Simulation summary

With r2SCAN on HSE06 geometries, we obtain for Al on Si's site next to N on O's site in alpha-quartz SiO2 (P3221) (charge 0, spin 1, about C1 symmetry, nucleus: O with 2 Si at 1.59 to 1.62 Å, 2.68 Å from the atom with the most spin) an eQV_zz/h at the ¹⁷O nucleus of -4.96 MHz and a Voronoi spin population of the atom of 0.042 electrons.